DFT results

Crystal & Symmetry & Case & Functional & Remark & Result \\
\hline
Fe$_3$VS$_4$ & P6$_3$mc, no. 186 & - & r²SCAN+rVV10 & - & magnetic moment per atom 0.00 μB per atom \\
MgZn$_3$O$_4$ & I$\bar{4}$2m, no. 121 & - & r2SCAN & - & shear modulus μ 43 GPa; Young's modulus E 118 GPa \\
BaZnSbTe4 & P21/m & - & r2SCAN & - & formation energy -0.72 eV per atom \\
Li$_2$ZnF$_4$ & Fd$\bar{3}$m, no. 227 & - & r²SCAN+U & - & cell volume per atom 10.1 Å³ per atom \\
Cu2As2O7 & Fdd2 & - & r²SCAN+U & - & bulk modulus B$_0$ 104 GPa \\
barium cobaltate & Pm$\bar{3}$m, no. 221 & (211) face & r2SCAN & - & surface energy γ 0.47 J m⁻² \\
TiMn8Ir5 & Cmmm & (131) surface & r2SCAN & - & surface energy γ 2.32 J m⁻² \\
W$_2$Si$_2$O$_7$ & C2/m, no. 12 & - & HSE06 & - & largest site-resolved magnetic moment 0.94 Bohr magnetons; spontaneous magnetization 0.00 T \\
BaSr$_2$MoSe$_6$ & P1, no. 1 & - & r2SCAN & - & cell volume per atom 29.0 Å³ per atom \\
Y$_2$MnBBi & P2, no. 3 & - & r²SCAN+rVV10 & the magnetic order is undecided & largest site-resolved magnetic moment 3.64 Bohr magnetons; spontaneous magnetization 0.12 T; absolute spin polarisation at the Fermi level 1 %; energy of the lowest non-ferromagnetic order relative to the ferromagnetic state -96 meV per magnetic atom \\
Ag$_2$PtZrO$_5$ & P2$_1$/c, no. 14 & - & r2SCAN & - & calculated density 8.49 g/cm³; E$_{hull}$ (compound itself excluded from the hull) 178 meV/atom; E$_{coh}$ 4.81 eV per atom; DOS at E$_F$ 0.20 per eV per atom \\
AcCoNi$_4$ & P$\bar{6}$m2, no. 187 & (30$\bar{3}$1) face & PBEsol & - & surface energy γ 1.82 J m⁻² \\